First-principles data

orthorhombic calcium titanium trioxide was studied in DFT (PBEsol), where its calculated band gap equals 2.4 eV. Experimentally, it has a band gap of 3.5 eV (perovskite, approximate).

tetraindium triselenide (In$_{4}$Se$_{3}$) (Pnnm, #58) was studied in DD-RSH-CAM with spin-orbit coupling, where its calculated band gap equals 0.6 eV. As measured, In4Se3 (Pnnm) has a band gap of 0.65 eV.

Within r2SCANh, Sr$_{2}$MnGe$_{3}$P$_{6}$O$_{24}$ (P$\bar{1}$, #2) is found to have a calculated band gap of 5.7 eV.

Hf$_{3}$GaGd$_{2}$N$_{3}$ (Cmcm, #63) was studied in DFT (r2SCAN), where its calculated band gap equals 0.0 eV.

Within DFT (r2SCAN), Be$_{3}$Zn$_{2}$Si$_{5}$N$_{10}$ (Pc, #7) is found to have a calculated band gap of 5.3 eV.

Within DFT (r2SCAN), ReMo$_{2}$Si$_{6}$ (I4/mmm, #139) is found to have a calculated band gap of 0.0 eV.

Within hybrid DFT (HSE06), Pd3Se2 (R32) is found to have a calculated band gap of 0.0 eV.

Within r2SCAN+rVV10, CaTi3Sb4 (Fmmm) is found to have a calculated band gap of 0.0 eV.

Within DFT (r2SCAN), tetragonal BeAg11Mg4 (P4mm, No. 99) is found to have a calculated band gap of 0.0 eV.

Within hybrid DFT (HSE06), ZnTl$_{2}$B$_{2}$O$_{5}$ (C2, #5) is found to have a calculated band gap of 3.8 eV.

Within hybrid DFT (HSE06), Sr2Nb2O7 (Cmc21) is found to have a calculated band gap of 4.2 eV. When it is measured, the band gap is 3.9 eV (layered perovskite).

Within hybrid DFT (HSE06), Pd$_{8}$CuSr$_{7}$F$_{48}$ (P1, #1) is found to have a calculated band gap of 3.4 eV.